DFT results

When one impact of a neutral 25 eV Ar atom on Si(100)-(2×1) surface with all dimers doubly occupied by Cl (one per dimer atom) (incident along the normal, on a line that passes 1.91 Å from Si 1.2 Å below the top and 0.14 Å from Si 2.5 Å below the top, slab at 0 K, depths below the host's highest atom, negative above it) is calculated with r2SCAN molecular dynamics (remark: one trajectory, not a mean), the potential energy change at 37.3 fs is 1.23 eV, the potential energy change at 43.4 fs is 3.57 eV, the potential energy change at 57.3 fs is 13.94 eV, the potential energy change at 103.3 fs is 17.83 eV, the potential energy change at 269.2 fs is 14.60 eV and the potential energy change at 389.2 fs is 12.65 eV.
When one impact of a neutral 6.8 eV Xe atom on clean Pt(111) (target at 0 K, bombarded at 30° to the normal, line of incidence 1.00 and 1.90 Å from two Pt atoms in the top surface plane, depth zero at the highest host atom, negative on the vacuum side) is calculated with r2SCAN molecular dynamics (remark: one trajectory, not a mean), the potential energy change at 118.4 fs is 3.21 eV, the potential energy change at 160.4 fs is 2.91 eV, the potential energy change at 196.4 fs is 2.84 eV, the potential energy change at 232.4 fs is 2.72 eV, the potential energy change at 304.4 fs is 2.26 eV and the potential energy change at 340.4 fs is 1.59 eV.
When one impact of a neutral 25 eV He atom on clean W(100) (incident along the normal, on a line that passes 0.19 Å from W 1.5 Å below the top and 0.21 Å from W 4.7 Å below the top, slab at 0 K, depths below the host's highest atom, negative above it) is calculated with r2SCAN molecular dynamics (remark: one trajectory, not a mean), the potential energy change at 0.4 fs is 0.11 eV, the potential energy change at 2.3 fs is 0.36 eV, the potential energy change at 4.1 fs is 0.98 eV, the potential energy change at 6.1 fs is 2.24 eV, the potential energy change at 8.1 fs is 4.10 eV and the potential energy change at 10.3 fs is 15.23 eV.
When one impact of a neutral 50 eV Ne atom on clean (-111) surface of monoclinic HfO2 (incident along the normal, aimed at a point 0.1 Å from the highest Hf atom, on a line that passes 1.69 Å from O at the top and 0.10 Å from Hf 0.9 Å below the top, slab at 0 K, depths below the host's highest atom, negative above it) is calculated with r2SCAN molecular dynamics (remark: the pseudopotentials make the closest collision's repulsion too high; one trajectory, not a mean), the potential energy change at 0.6 fs is -0.01 eV, the potential energy change at 3.6 fs is -0.01 eV, the potential energy change at 6.5 fs is 0.12 eV, the potential energy change at 9.5 fs is 1.50 eV, the potential energy change at 12.7 fs is 20.04 eV and the potential energy change at 14.7 fs is 45.12 eV.
When the recoil ejection of Cl from the surface of (111) surface of copper, initially bare, with 1.5 chlorine atoms added per square nanometer (outermost Cl atom with 3 Cl-Cu bonds to the surface, 3.672 eV recoil along the outward surface normal, 0.66 nm² cell, 0 K, single trajectory) is calculated with r2SCAN molecular dynamics, the potential energy change at 13.45 fs is 0.65 eV, the potential energy change at 25.25 fs is 1.40 eV, the potential energy change at 42.32 fs is 2.17 eV, the potential energy change at 64.02 fs is 2.73 eV and the potential energy change at 85.92 fs is 3.02 eV.